With r²SCAN, we obtain for off-center substitutional Cl at the Ni site in trigonal Al$_3$Ni$_2$ (#164) (remark: not checked against measurements) a formation energy above that of the most favorable Cl site, at the Ni-rich extreme where the formation energy of a native defect falls to zero of 0.00 eV, a formation energy above that of the most favorable Cl site, at the Al-rich extreme where the formation energy of a native defect falls to zero of 0.00 eV and a ΔE$_f$ relative to the most stable Cl site (midpoint chemical potentials) of 0.00 eV.
With r²SCAN, we obtain for off-center substitutional Cl at the Ni site in cubic nickel disilicide (NiSi$_2$) (#225) (remark: not checked against measurements; the real crystal may never be dilute in its defects) a formation energy above that of the most favorable Cl site, at the Ni-rich extreme where the formation energy of a native defect falls to zero of 2.30 eV, a formation energy above that of the most favorable Cl site, at the Si-rich extreme where the formation energy of a native defect falls to zero of 0.05 eV and a ΔE$_f$ relative to the most stable Cl site (midpoint chemical potentials) of 1.17 eV.
With RPBE, we obtain for interstitial Cl in Al5W (P6322) (remark: not checked against measurements; may not be converged with the cell's size) a formation energy above that of the most favorable Cl site, at the Al-rich extreme where the formation energy of a native defect falls to zero of 2.02 eV, a formation energy above that of the most favorable Cl site, at the W-rich extreme where the formation energy of a native defect falls to zero of 1.34 eV and a ΔE$_f$ relative to the most stable Cl site (midpoint chemical potentials) of 1.10 eV.
With GGA-PBEsol, we obtain for Cl in an interstitial position (Cl$_{i}$) in cubic nickel monoaluminide (NiAl) (#221) (remark: not checked against measurements; may not be converged with the cell's size) a formation energy above that of the most favorable Cl site, at the Ni-rich extreme where the formation energy of a native defect falls to zero of 2.74 eV, a formation energy above that of the most favorable Cl site, at the Al-rich extreme where the formation energy of a native defect falls to zero of 3.00 eV and a ΔE$_f$ relative to the most stable Cl site (midpoint chemical potentials) of 2.50 eV.
Calculations on off-center substitutional Cl at the Ni site in orthorhombic Al$_3$Ni$_5$ (#65) (the 4h Ni site, with the a axis shorter than b) with GGA-PBEsol (remark: not checked against measurements) yield a formation energy above that of the most favorable Cl site, at the Ni-rich extreme where the formation energy of a native defect falls to zero of 0.67 eV, a formation energy above that of the most favorable Cl site, at the Al-rich extreme where the formation energy of a native defect falls to zero of 0.12 eV and a ΔE$_f$ relative to the most stable Cl site (midpoint chemical potentials) of 0.21 eV.
Calculations on off-center substitutional Cl at the Y site in orthorhombic yttrium monosilicide (YSi) (#63) with GGA-PBEsol (remark: not checked against measurements) yield a formation energy above that of the most favorable Cl site, at the Y-rich extreme where the formation energy of a native defect falls to zero of 6.13 eV, a formation energy above that of the most favorable Cl site, at the Si-rich extreme where the formation energy of a native defect falls to zero of 0.00 eV and a ΔE$_f$ relative to the most stable Cl site (midpoint chemical potentials) of 2.54 eV.
With RPBE, we obtain for Cl incorporated on the Si sublattice (ClSi) in tetragonal pentatungsten trisilicide (W$_5$Si$_3$) (#140) (the 8h Si site) (remark: not checked against measurements) a formation energy above that of the most favorable Cl site, at the W-rich extreme where the formation energy of a native defect falls to zero of 0.00 eV, a formation energy above that of the most favorable Cl site, at the Si-rich extreme where the formation energy of a native defect falls to zero of 1.36 eV and a ΔE$_f$ relative to the most stable Cl site (midpoint chemical potentials) of 0.66 eV.
With r²SCAN, we obtain for Cl in an interstitial position (Cl$_{i}$) in tetragonal Al$_3$Ru$_2$ (#139) (remark: not checked against measurements) a formation energy above that of the most favorable Cl site, at the Ru-rich extreme where the formation energy of a native defect falls to zero of 2.79 eV, a formation energy above that of the most favorable Cl site, at the Al-rich extreme where the formation energy of a native defect falls to zero of 1.71 eV and a ΔE$_f$ relative to the most stable Cl site (midpoint chemical potentials) of 2.07 eV.
With r²SCAN, we obtain for off-center substitutional Cl at the Si site in orthorhombic scandium monosilicide (ScSi) (#63) (remark: not checked against measurements) a formation energy above that of the most favorable Cl site, at the Sc-rich extreme where the formation energy of a native defect falls to zero of 0.00 eV, a formation energy above that of the most favorable Cl site, at the Si-rich extreme where the formation energy of a native defect falls to zero of 0.87 eV and a ΔE$_f$ relative to the most stable Cl site (midpoint chemical potentials) of 0.00 eV.
With GGA-PBEsol, we obtain for a substitutional Cl impurity at the Al site in Al3Os2 (#139) (Wyckoff position 4e (Al)) (remark: not checked against measurements) a formation energy above that of the most favorable Cl site, at the Os-rich extreme where the formation energy of a native defect falls to zero of 0.00 eV, a formation energy above that of the most favorable Cl site, at the Al-rich extreme where the formation energy of a native defect falls to zero of 0.71 eV and a ΔE$_f$ relative to the most stable Cl site (midpoint chemical potentials) of 0.00 eV.
Calculations on off-center substitutional Cl at the Pd site in trigonal Al$_3$Pd$_2$ (#164) with RPBE (remark: not checked against measurements) yield a formation energy above that of the most favorable Cl site, at the Pd-rich extreme where the formation energy of a native defect falls to zero of 0.08 eV, a formation energy above that of the most favorable Cl site, at the Al-rich extreme where the formation energy of a native defect falls to zero of 0.00 eV and a ΔE$_f$ relative to the most stable Cl site (midpoint chemical potentials) of 0.00 eV.
With RPBE, we obtain for interstitial Cl in Al3Lu (Pm-3m) (remark: not checked against measurements; a host atom left its site as it relaxed; may not be converged with the cell's size) a formation energy above that of the most favorable Cl site, at the Al-rich extreme where the formation energy of a native defect falls to zero of 1.13 eV, a formation energy above that of the most favorable Cl site, at the Lu-rich extreme where the formation energy of a native defect falls to zero of 1.47 eV and a ΔE$_f$ relative to the most stable Cl site (midpoint chemical potentials) of 1.06 eV.